DFT results

Calculations on tetragonal In4Ti2Ca (I4/mmm) with HSE06 hybrid DFT yield a density of states within about 0.2 eV of the Fermi level of 0.641 states/eV per atom, a shear modulus (Hill average) of 42.33 GPa, a Young's modulus (Hill average) of 106.9 GPa, an elastic constant C11 of 118.1 GPa, an elastic constant C12 of 63.20 GPa and an elastic constant C13 of 45.92 GPa. Calculations on tetragonal Al2CuRuCo (P4mm) ([001], [100] shear strain component = +1.8%) with r2SCAN+rVV10 yield a density of states within about 0.2 eV of the Fermi level of 0.651 states/eV per atom, an energy relative to the unstrained cell of 1.736 meV/atom and a shear stress of 2.532 GPa.